## Y2MgPt4Al3 [P-4m2]
DFT-r2SCAN results
reflectance (450 nm): 34 %
reflectance (550 nm): 57 %
reflectance (633 nm): 62 %
reflectance (650 nm): 63 %

## Sc2Pt4Al3 [Cmce]
DFT-r2SCAN results
reflectance (450 nm): 43 %
reflectance (550 nm): 49 %
reflectance (633 nm): 56 %
reflectance (650 nm): 57 %